Relaxed structures from a DFT study of amorphous Ta36Si24C40; melt-quenched

They can include metastable forms, forms that only their symmetry keeps from distorting, and reference structures, such as a clean host or a free molecule. Many lattices were held, and may come from another functional. Learned potentials proposed many of the starting structures, and made any amorphous part.

A cell of the glass (56 C, 34 Si and 50 Ta atoms), relaxed in PBEsol with its volume free:
140
Lattice="12.0809 0 0 0 12.0809 0 0 0 12.0809" pbc="T T T"
Ta 6.903 3.434 0.202
C 9.635 11.66 0.212
Si 6.807 10.395 0.44
Ta 9.364 5.163 0.524
Ta 9.452 1.891 0.632
Si 1.579 3.242 0.573
Si 11.417 3.787 0.567
Ta 0.497 9.95 0.661
Ta 6.259 6.316 0.884
C 4.247 6.916 0.916
C 9.258 7.243 0.919
Ta 9.303 9.332 0.909
Si 3.147 9.929 0.894
Ta 1.729 0.555 0.999
Ta 4.232 2.791 1.141
Ta 2.098 7.315 1.053
Ta 4.773 12.056 1.287
C 8.421 3.576 1.615
C 5.631 4.495 1.593
C 5.991 1.795 1.756
C 11.099 5.088 1.931
Si 11.852 1.973 2.06
C 10.883 9.511 2.115
C 1.966 4.17 2.196
C 1.783 5.608 2.305
Ta 10.658 11.727 2.275
Si 6.991 0.369 2.407
C 3.33 1.205 2.359
C 0.814 8.277 2.358
C 4.281 10.33 2.443
Ta 3.909 5.302 2.503
Ta 10.878 7.199 2.493
C 0.82 11.435 2.515
Ta 4.584 8.216 2.628
Si 7.209 9.171 2.632
C 8.775 0.938 2.661
C 6.574 7.408 2.664
Ta 6.724 3.372 3.084
Ta 9.573 4.209 3.202
Si 9.394 9.144 3.488
Ta 2.845 11.56 3.488
Ta 2.312 2.54 3.598
Ta 0.25 4.743 3.639
C 8.73 2.08 3.658
Ta 0.249 9.749 3.677
Ta 1.872 7.202 3.943
C 3.945 3.64 4.103
C 4.072 6.795 4.05
Ta 5.629 10.816 4.143
Si 0.58 0.467 4.349
C 7.828 4.826 4.253
C 10.653 6.09 4.417
C 10.366 10.437 4.42
Ta 10.908 2.235 4.455
Ta 6.25 6.232 4.526
C 5.218 3.924 4.682
Ta 9.034 0.14 4.75
C 6.05 2.82 5.13
C 4.128 12.054 5.192
Si 8.963 5.793 5.278
C 7.016 0.042 5.444
C 1.395 5.534 5.418
C 0.633 8.486 5.445
Si 2.234 9.706 5.41
Ta 3.664 5.309 5.458
Ta 10.53 8.113 5.504
Ta 8.128 3.07 5.626
C 8.059 7.339 5.734
Ta 4.202 8.177 5.716
Si 5.513 1.184 5.772
C 10.466 10.699 5.831
C 8.482 8.694 6.001
C 5.809 9.465 5.951
Si 7.467 10.292 6.018
Si 0.658 2.648 6.051
C 9.575 1.606 6.18
Ta 2.202 0.267 6.359
Ta 11.442 5.291 6.382
C 5.251 6.372 6.492
Si 1.699 7.14 6.52
Si 4.38 10.678 6.597
C 9.334 4.62 6.665
Ta 11.22 0.367 6.785
C 2.385 2.402 6.789
Ta 0.383 9.777 7.21
Ta 6.618 7.746 7.268
Ta 7.788 0.669 7.421
Ta 2.006 4.497 7.484
C 10.686 6.908 7.516
C 5.314 1.41 7.643
C 0.016 3.677 7.629
Ta 10.083 2.927 7.725
Ta 9.519 10.021 7.722
C 10.929 8.28 7.843
Si 3.851 2.471 7.966
Si 2.866 9.2 8.043
C 0.88 11.85 8.042
C 7.769 2.843 8.054
Si 9.153 5.825 8.138
Ta 3.909 6.55 8.215
C 9.703 0.054 8.387
Si 6.716 10.393 8.411
Ta 0.914 1.961 8.628
C 6.901 3.798 8.612
C 3.881 4.404 8.611
Ta 0.61 6.973 8.826
Ta 4.56 11.794 8.854
C 7.948 9.103 8.994
C 5.649 7.059 9.313
C 6.855 11.967 9.338
C 2.699 7.881 9.439
C 3.025 1.455 9.464
Si 0.533 4.363 9.515
Si 11.524 9.113 9.533
Ta 11.479 11.638 9.575
Si 2.095 11.666 9.559
Ta 6.418 1.898 9.677
Ta 5.709 4.828 9.905
Ta 8.577 3.867 10.006
Si 6.875 8.132 10.151
Ta 8.749 0.26 10.318
Si 10.637 2.193 10.254
Ta 2.909 3.502 10.336
Si 10.699 5.423 10.291
Si 9.298 9.469 10.352
Si 1.631 8.454 10.878
Si 4.187 1.224 11.032
Ta 4.307 7.854 11.007
Si 0.534 1.479 11.104
C 5.019 3.016 11.059
Si 4.621 10.505 11.148
C 7.905 1.961 11.197
Si 8.572 7.027 11.155
C 1 11.658 11.206
C 7.481 5.325 11.296
Si 1.155 5.806 11.335
Ta 11.115 7.62 11.491
C 5.991 9.082 11.456
C 8.526 10.781 11.677
Si 3.605 5.424 11.908

A cell of the glass (56 C, 34 Si and 50 Ta atoms), relaxed in PBEsol with its volume free:
140
Lattice="12.0719 0 0 0 12.0719 0 0 0 12.0719" pbc="T T T"
Ta 11.58 10.131 0.028
C 1.709 2.568 0.105
Si 7.805 1.386 0.233
Ta 5.007 0.658 0.419
Si 0.053 1.713 0.448
Ta 5.049 7.14 0.39
Ta 10.7 7.325 0.433
Ta 8.207 10.885 0.408
C 9.603 9.245 0.477
Ta 3.277 4.012 0.597
C 0.547 6.355 0.653
Ta 2.855 10.144 0.8
Ta 8.68 5.059 0.917
C 6.421 5.222 0.923
Ta 7.78 8.01 0.924
Si 10.032 2.726 1.164
Ta 6.138 3.184 1.343
Si 10.358 12.029 1.382
C 8.248 2.838 1.472
Ta 2.376 1.073 1.646
C 3.198 6.872 1.643
C 4.114 2.49 1.968
Si 1.09 5.044 1.975
Ta 5.663 10.189 2.037
C 3.716 5.596 2.126
Ta 1.012 7.781 2.067
C 3.985 11.739 2.051
C 5.966 8.015 2.222
Si 0.582 10.544 2.342
C 7.802 10.189 2.422
C 11.047 7.661 2.585
Si 10.998 4.246 2.674
Si 9.324 6.948 2.744
Si 3.958 8.282 2.659
Ta 9.942 9.662 2.7
C 2.168 9.445 2.756
Ta 11.429 1.617 3.032
Ta 6.367 6.042 2.986
C 1.136 0.049 3.242
Si 8.675 2.242 3.307
Si 2.84 3.114 3.283
C 4.297 5.519 3.428
C 10.229 11.941 3.388
Ta 4.984 1.232 3.552
Si 8.602 4.88 3.611
C 7.171 1.411 3.86
Ta 7.364 8.564 3.928
Ta 3.167 10.997 3.888
C 5.311 11.09 3.952
Ta 7.358 11.428 4.177
Si 5.282 3.97 4.256
Si 2.054 8.379 4.344
C 9.614 11.229 4.425
C 9.343 8.181 4.474
Si 11.963 5.441 4.551
Ta 11.599 8.023 4.682
Ta 11.775 11.185 4.829
Ta 1.667 1.312 4.893
Si 1.999 4.473 4.988
C 6.399 6.997 4.953
Ta 4.271 7.15 4.963
C 11.519 1.654 5.206
Ta 10.074 3.54 5.207
C 3.708 0.572 5.286
Si 9.666 6.416 5.338
C 3.436 9.18 5.561
Ta 6.785 2.153 5.797
Ta 7.125 5.226 5.824
C 7.105 9.917 5.786
C 4.98 0.901 5.9
C 2.851 5.876 5.929
Ta 9.336 9.762 5.876
C 10.434 1.681 6.115
Ta 4.976 10.737 6.059
Ta 3.834 2.657 6.189
C 1.284 11.691 6.229
C 5.359 4.167 6.346
C 11.382 9.526 6.399
C 8.317 3.558 6.545
Ta 1.386 9.557 6.54
C 4.398 8.676 6.603
Si 1.374 6.766 6.692
Ta 6.481 8.101 6.734
Si 1.273 3.136 7.016
Si 11.779 4.898 7.032
Ta 12 0.965 7.248
Si 3.931 5.118 7.246
Si 11.18 7.676 7.195
Ta 7.382 11.535 7.38
Ta 9.321 5.225 7.644
Ta 9.235 2.05 7.796
Si 9.86 11.573 7.795
Si 2.405 11.695 7.805
C 7.067 1.49 7.924
C 2.868 3.618 7.91
C 7.148 6.066 7.973
Ta 4.95 0.892 8.246
Si 8.889 7.882 8.168
Ta 6.899 3.641 8.313
C 5.508 10.908 8.288
C 3.57 2.472 8.439
Si 4.199 8.602 8.482
C 1.418 10.094 8.484
Ta 11.311 9.822 8.915
Si 6.589 9.486 8.991
C 11.065 1.876 9.081
C 6.342 5.682 9.1
Ta 1.603 8.006 9.069
Si 4.546 6.406 9.197
C 8.754 3.87 9.299
Ta 11.025 6.712 9.602
Si 0.601 1.133 9.788
Ta 2.522 4.77 9.752
Si 8.656 10.853 9.759
Si 10.474 3.525 9.858
C 0.996 6.118 10.03
Ta 8.287 6.202 10.21
C 5.219 0.788 10.304
Ta 4.612 10.815 10.307
Ta 1.746 10.903 10.312
Si 6.399 2.206 10.52
C 11.813 11.517 10.452
Ta 3.153 1.686 10.551
C 11.35 8.503 10.634
Si 9.174 8.703 10.659
C 2.832 9.077 10.734
Ta 10.217 0.752 10.808
Ta 5.762 4.702 10.935
C 1.818 3.398 11.032
C 3.923 5.752 11.094
C 10.068 5.607 11.288
Si 6.314 9.198 11.32
Ta 0.042 4.797 11.488
C 10.815 2.784 11.618
C 3.972 8.788 11.555
C 4.874 2.845 11.681
Ta 2.314 7.107 11.66
C 3.045 11.958 11.719
C 7.011 6.172 12.011
C 6.06 10.915 12.044

A cell of the glass (56 C, 34 Si and 50 Ta atoms), relaxed in PBEsol with its volume free:
140
Lattice="12.0476 0 0 0 12.0476 0 0 0 12.0476" pbc="T T T"
Ta 1.965 9.527 0.149
C 9.901 11.901 0.132
Ta 4.578 4.617 0.238
C 9.465 5.821 0.295
Si 2.014 2.205 0.407
Ta 1.733 6.079 0.378
Ta 4.619 7.786 0.436
C 11.888 8.783 0.577
Si 11.426 5.111 0.741
C 6.699 4.561 0.921
Si 5.01 10.584 0.89
C 6.836 7.77 1.029
C 1.517 11.557 0.964
Ta 8.838 1.312 1.233
C 2.653 7.99 1.485
Si 6.047 1.261 1.633
Si 3.242 11.981 1.591
Ta 8.619 4.4 1.666
Ta 8.94 7.608 1.707
Ta 11.585 11.981 1.745
C 11.191 8.165 1.757
Si 7.272 11.347 1.766
C 3.038 4.608 1.874
C 10.948 1.921 1.951
Ta 3.849 2.488 2.26
Si 11.878 3.444 2.424
C 4.436 4.705 2.466
Ta 6.315 6.095 2.508
Si 0.151 6.747 2.713
Si 10.619 9.748 2.698
Si 1.229 10.339 2.73
C 4.9 7.68 2.764
Ta 6.51 9.166 2.792
Ta 3.635 9.505 2.877
C 8.54 6.065 3.028
Ta 3.099 6.548 2.951
C 8.813 9.189 3.148
Si 7.459 2.668 3.264
C 5.697 2.073 3.393
Si 1.912 4.097 3.356
Si 8.231 0.131 3.825
Ta 9.892 2.112 3.764
Ta 2.393 0.43 3.894
C 11.118 0.301 4.059
C 2.952 2.72 4.146
Si 10.892 4.857 4.064
C 8.111 9.697 4.277
C 5.218 9.92 4.321
C 0.404 0.34 4.398
Ta 5.238 4.143 4.357
Si 12.025 8.864 4.541
Ta 8.4 4.693 4.64
Ta 8.166 7.528 4.598
C 9.878 0.115 4.807
C 6.51 5.867 4.816
Ta 5.207 7.637 4.929
Si 2.526 8.292 4.874
Ta 4.931 1.363 5.326
Ta 0.799 6.385 5.373
Ta 6.758 10.921 5.525
Si 3.372 5.746 5.567
Ta 9.761 10.177 5.641
Si 2.076 2.286 5.684
C 11.81 4.534 5.719
Ta 3.787 10.479 5.773
Si 7.221 2.793 5.873
C 9.182 6.277 5.943
C 3.008 0.549 5.999
Si 10.469 3.195 6.032
C 6.855 0.992 6.102
Si 10.47 7.677 6.196
C 11.931 9.97 6.167
Si 0.543 11.662 6.198
C 6.871 8.065 6.286
Ta 8.933 0.728 6.785
Si 4.692 3.528 6.804
Si 0.99 8.569 6.926
C 2.236 11.773 6.944
Ta 7.286 5.972 7.025
C 8.199 10.635 7.011
Si 5.463 9.03 7.24
Si 11.484 1.394 7.285
Ta 0.851 3.548 7.369
C 6.518 3.799 7.42
Ta 10.558 5.455 7.367
Ta 3.258 7.757 7.372
C 7.177 8.113 7.686
C 9.417 10.817 7.797
Si 4.319 5.544 7.934
Ta 3.255 1.515 8.041
Ta 8.618 3.415 8.003
Si 1.305 6.047 8.025
Si 5.027 11.376 7.999
C 10.312 7.597 8.114
Ta 6.152 1.703 8.229
Ta 11.205 9.565 8.316
C 9.985 1.676 8.591
Ta 2.491 10.64 8.735
C 8.703 5.529 8.812
Ta 7.427 10.945 9.017
Si 2.754 3.843 9.132
C 9.842 4.797 9.314
Ta 5.786 7.402 9.278
C 11.089 7.448 9.302
C 9.496 10.344 9.251
Si 11.58 2.416 9.4
C 3.496 8.626 9.364
C 4.515 2.698 9.495
Ta 6.126 4.372 9.54
C 7.624 6.108 9.535
Ta 8.625 8.219 9.459
Si 8.494 1.158 9.582
C 7.524 2.754 9.706
C 2.822 0.506 9.824
Ta 1.189 8.111 9.76
C 6.749 9.158 10.033
C 0.663 10.241 9.994
Ta 0.067 4.943 10.058
Ta 3.229 6.233 10.142
Ta 4.83 10.006 10.447
C 3.275 11.442 10.614
C 4.944 3.037 10.831
C 3.287 8.404 10.809
C 2.306 4.432 10.939
C 5.214 6.132 10.921
Ta 1.035 0.126 11.03
Si 9.73 4.392 11.103
Ta 10.749 10.262 11.154
Si 6.906 0.11 11.349
Ta 10.817 7.273 11.433
Ta 4.324 1.087 11.508
C 11.08 0.363 11.58
C 9.245 8.646 11.612
C 1.198 3.962 11.74
Ta 7.216 6.198 11.679
Ta 6.969 2.811 11.773
C 0.719 7.877 11.857
Ta 7.431 9.497 11.941
Ta 11.498 2.545 11.981
C 9.205 2.909 12.015
